HSE06 on r²SCAN geometries predicts that a Ga atom (bonded to 4 O; 2.33 Å from the defect) at interstitial H (charge -1; as H on metal; nearest metals Ga at 1.6 Å, Ga at 2.3 Å, Ga at 2.8 Å, Ga at 2.9 Å and Zn at 3.0 Å) in Ga-Zn-O in the amorphous phase (Ga:Zn at. ratio 5:1) (remark: such values missed their lab check; a learned potential made the glass; usually not the lowest form at this charge; the sign means little, as η is near 1) has a ⁷¹Ga quadrupole coupling constant (C_Q) of -11.4 MHz.
r²SCAN with semicore states gives a Ga atom (bonded to 4 O at 1.80 to 1.90 Å) in amorphous In-Ga-Zn-O (In:Ga:Zn = 2:3:1) (defect-free, quenched sample 5) (remark: such values missed their lab check; a learned potential made the glass) a ⁷¹Ga quadrupole coupling constant (C_Q) of -16.8 MHz.